Simulation summary

[PET-OMAD-S (machine-learned potential)] HfPd4Al3 (R-3m): C44 = 44.00 GPa, Voigt-Reuss-Hill Poisson ratio ν_VRH = 0.369, longitudinal wave velocity of the polycrystalline aggregate = 4.782 km s⁻¹, vt (polycrystal) = 2.177 km s⁻¹, elastic Debye temperature θD = 295.6 K
[MACE-MPA-0 (machine-learned potential)] NdBiSbO4Cl (I4/mmm): C44 = 2.46 GPa, Voigt-Reuss-Hill Poisson ratio ν_VRH = 0.379
[PET-OMAD-S (machine-learned potential)] Be2CdHgSe4 (I-42m): C44 = 34.98 GPa, Voigt-Reuss-Hill Poisson ratio ν_VRH = 0.314, longitudinal wave velocity of the polycrystalline aggregate = 3.995 km s⁻¹, vt (polycrystal) = 2.082 km s⁻¹, elastic Debye temperature θD = 247.4 K
[LDA] IrAu3 (Pm-3m): C44 = 77.63 GPa, Voigt-Reuss-Hill Poisson ratio ν_VRH = 0.420
[MACE-MPA-0 (machine-learned potential)] Sc2FeAl4Sn2 (I4/mmm): C44 = 21.76 GPa, Voigt-Reuss-Hill Poisson ratio ν_VRH = 0.298, longitudinal wave velocity of the polycrystalline aggregate = 5.377 km s⁻¹, vt (polycrystal) = 2.886 km s⁻¹, elastic Debye temperature θD = 360.7 K
[PET-OMAD-S (machine-learned potential)] Pb3CdS3Se (R3m): C44 = 35.80 GPa, Voigt-Reuss-Hill Poisson ratio ν_VRH = 0.314, longitudinal wave velocity of the polycrystalline aggregate = 3.425 km s⁻¹, vt (polycrystal) = 1.783 km s⁻¹, elastic Debye temperature θD = 203.9 K
[MACE-MPA-0 (machine-learned potential)] PtPdGeSi (P4mm): C44 = 56.36 GPa, Voigt-Reuss-Hill Poisson ratio ν_VRH = 0.341, longitudinal wave velocity of the polycrystalline aggregate = 4.427 km s⁻¹, vt (polycrystal) = 2.176 km s⁻¹, elastic Debye temperature θD = 293.8 K
[MACE-MPA-0 (machine-learned potential)] CdHgZnS3 (P3m1): C44 = 15.08 GPa, Voigt-Reuss-Hill Poisson ratio ν_VRH = 0.349, longitudinal wave velocity of the polycrystalline aggregate = 3.796 km s⁻¹, vt (polycrystal) = 1.829 km s⁻¹, elastic Debye temperature θD = 210.8 K
[MACE-MPA-0 (machine-learned potential)] LaMgPO (R-3m): C44 = 58.18 GPa, Voigt-Reuss-Hill Poisson ratio ν_VRH = 0.275, longitudinal wave velocity of the polycrystalline aggregate = 5.944 km s⁻¹, vt (polycrystal) = 3.311 km s⁻¹, elastic Debye temperature θD = 407.1 K
[GFN1-xTB (tight binding)] Ag7Al (I4/mmm): C44 = 33.97 GPa, Voigt-Reuss-Hill Poisson ratio ν_VRH = 0.394, longitudinal wave velocity of the polycrystalline aggregate = 3.846 km s⁻¹, vt (polycrystal) = 1.608 km s⁻¹, elastic Debye temperature θD = 204.6 K
[SevenNet-l3i5 (machine-learned potential)] LaIr2Ga2 (I4/mmm): C44 = 35.22 GPa, Voigt-Reuss-Hill Poisson ratio ν_VRH = 0.388, longitudinal wave velocity of the polycrystalline aggregate = 3.794 km s⁻¹, vt (polycrystal) = 1.620 km s⁻¹, elastic Debye temperature θD = 203.4 K
[MACE-MPA-0 (machine-learned potential)] Pb4CdS3Se2 (I4/mmm): C44 = 10.28 GPa, Voigt-Reuss-Hill Poisson ratio ν_VRH = 0.263, longitudinal wave velocity of the polycrystalline aggregate = 2.890 km s⁻¹, vt (polycrystal) = 1.638 km s⁻¹, elastic Debye temperature θD = 179.3 K
[PET-MAD-S 1.6 (machine-learned potential)] BaCaIr3Rh (R-3m): C44 = 42.36 GPa, Voigt-Reuss-Hill Poisson ratio ν_VRH = 0.359, longitudinal wave velocity of the polycrystalline aggregate = 3.907 km s⁻¹, vt (polycrystal) = 1.832 km s⁻¹, elastic Debye temperature θD = 229.6 K
[GGA-PBEsol] Zn3N2 (P63/mmc): C44 = 57.10 GPa, Voigt-Reuss-Hill Poisson ratio ν_VRH = 0.322, longitudinal wave velocity of the polycrystalline aggregate = 6.006 km s⁻¹, vt (polycrystal) = 3.076 km s⁻¹, elastic Debye temperature θD = 453.4 K
[MACE-MPA-0 (machine-learned potential)] Bi2FeScO6 (P4/mmm): C44 = 70.65 GPa, Voigt-Reuss-Hill Poisson ratio ν_VRH = 0.280, longitudinal wave velocity of the polycrystalline aggregate = 5.593 km s⁻¹, vt (polycrystal) = 3.092 km s⁻¹, elastic Debye temperature θD = 438.5 K
[GGA-PBEsol] SrTlO6I (P312): C44 = 34.41 GPa, Voigt-Reuss-Hill Poisson ratio ν_VRH = 0.318, longitudinal wave velocity of the polycrystalline aggregate = 4.521 km s⁻¹, vt (polycrystal) = 2.335 km s⁻¹, elastic Debye temperature θD = 313.7 K
[PET-OMat-S (machine-learned potential)] Al5PtNi2 (I4/mmm): C44 = 50.32 GPa, Voigt-Reuss-Hill Poisson ratio ν_VRH = 0.339, longitudinal wave velocity of the polycrystalline aggregate = 5.554 km s⁻¹, vt (polycrystal) = 2.741 km s⁻¹, elastic Debye temperature θD = 384.1 K
[SevenNet-0 (machine-learned potential)] OsAl2B2 (P4/mbm), at the lattice parameters of FeAl2B2: C44 = 93.50 GPa, Voigt-Reuss-Hill Poisson ratio ν_VRH = 0.349, longitudinal wave velocity of the polycrystalline aggregate = 6.916 km s⁻¹, vt (polycrystal) = 3.329 km s⁻¹, elastic Debye temperature θD = 525.8 K
[PET-OMAD-S (machine-learned potential)] CaInI3 (R3m): C44 = 8.93 GPa, Voigt-Reuss-Hill Poisson ratio ν_VRH = 0.305, longitudinal wave velocity of the polycrystalline aggregate = 2.310 km s⁻¹, vt (polycrystal) = 1.223 km s⁻¹, elastic Debye temperature θD = 113.8 K
[MACE-MPA-0 (machine-learned potential)] Co3Ge2Te2 (R-3m) (remark: doubtful: it relaxed to a cell whose proportions differ from the given one's by over 8%): C44 = 54.76 GPa, Voigt-Reuss-Hill Poisson ratio ν_VRH = 0.259, longitudinal wave velocity of the polycrystalline aggregate = 4.000 km s⁻¹, vt (polycrystal) = 2.282 km s⁻¹, elastic Debye temperature θD = 291.2 K
[EAM (force field)] Co5Al (P-62m): C44 = 99.51 GPa, Voigt-Reuss-Hill Poisson ratio ν_VRH = 0.266, longitudinal wave velocity of the polycrystalline aggregate = 6.211 km s⁻¹, vt (polycrystal) = 3.509 km s⁻¹, elastic Debye temperature θD = 525.8 K
[PET-OMat-S (machine-learned potential)] Ru3Co2NiAl2 (P4/mmm): C44 = 147.0 GPa, Voigt-Reuss-Hill Poisson ratio ν_VRH = 0.322, longitudinal wave velocity of the polycrystalline aggregate = 5.879 km s⁻¹, vt (polycrystal) = 3.014 km s⁻¹, elastic Debye temperature θD = 432.0 K
[PET-OMat-S (machine-learned potential)] ScTiPt (P-62m): C44 = 47.24 GPa, Voigt-Reuss-Hill Poisson ratio ν_VRH = 0.385, longitudinal wave velocity of the polycrystalline aggregate = 4.332 km s⁻¹, vt (polycrystal) = 1.872 km s⁻¹, elastic Debye temperature θD = 236.8 K
[SevenNet-0 (machine-learned potential)] Ti5In3 (P6_3/mcm): C44 = 21.18 GPa, Voigt-Reuss-Hill Poisson ratio ν_VRH = 0.398, longitudinal wave velocity of the polycrystalline aggregate = 4.518 km s⁻¹, vt (polycrystal) = 1.857 km s⁻¹, elastic Debye temperature θD = 233.2 K